Calculated properties

With BEEF-vdW, we obtain for a Ni_Pt center in AuPt in #166 (1 in 16) a substitution energy of 0.29 eV.
With r²SCAN+D3(BJ)-ATM, we obtain for a Nb_In center in roquesite (copper indium sulfide) (1 in 8) a substitution energy of 0.39 eV.
Calculations on a Bi_Sb center (4-fold site) in AgPdBaSb₂ in #67 (1 in 12) with PET-MAD-S 1.6 (machine-learned potential) yield a substitution energy of 0.29 eV.
Calculations on Sn substituting for Al (12-fold site) in IrCuAl2 in Cmme (1 in 24) with HSE06 hybrid DFT yield a substitution energy of 2.68 eV.
Calculations on a Ge_C center (next to 3 Hf and 3 V) in VHf₂C₃ in #164 (1 in 12) with r2SCAN meta-GGA (remark: doubtful) yield a substitution energy of 2.40 eV.
With mBEEF, we obtain for a Si_In center in InCd₂LiTe₄ in #121 (1 in 4) (remark: doubtful: it includes the strain energy of another functional's geometry) a substitution energy of 2.16 eV.
Calculations on a Zn_Al center (11-fold site) in Al₅PdZr in #123 (1 in 20) with mBEEF (remark: doubtful: it includes the strain energy of another functional's geometry) yield a substitution energy of -0.03 eV.
With mBEEF, we obtain for an Ir_Co center (11-fold site) in Co₆CaAs₄ in #187 (1 in 18) (remark: doubtful: it includes the strain energy of another functional's geometry) a substitution energy of -0.10 eV.
Calculations on a Sn_Mo center in Al₅Mo in #15 (1 in 6) with DFT (PBEsol) yield a substitution energy of 3.74 eV.
With rSCAN, we obtain for a Nb_W center in WCo₂Si₃ in #115 (1 in 4) (remark: doubtful: it includes the strain energy of another functional's geometry) a substitution energy of -0.69 eV.
Calculations on a Ti_Hf center in TaHf₂VC₄ in #166 (1 in 8) with DFT (PBEsol) yield a substitution energy of 0.15 eV.
Calculations on a Sc_Ti center (site 2 of 2) in Ti₃La₄O₁₂ in #148 (1 in 6) with HSE06 hybrid DFT (remark: doubtful: it includes the strain energy of another functional's geometry) yield a substitution energy of 2.72 eV.